Calculated properties

We ran rev-vdW-DF2 on Ru(dmbd)(CO)3 adsorbed on Ru(10-15) precovered with 11.8 H per nm² (1.69 nm² cell, dmbd: 2,3-dimethylbutadiene) (remark: an adsorbed state may be short-lived; it may split as it lands) and found that its shortest Ru_ads–Ru_surf distance is 2.69 angstrom, its d_min(C–Ru), adsorbate C to surface Ru is 2.01 angstrom, its d_min(O–Ru), adsorbate O to surface Ru is 2.24 angstrom, its max. C-C bond length (adsorbate) is 1.51 angstrom, its longest intra-adsorbate Ru-C bond length is 2.25 angstrom and its longest intra-adsorbate C-O bond length is 1.23 angstrom.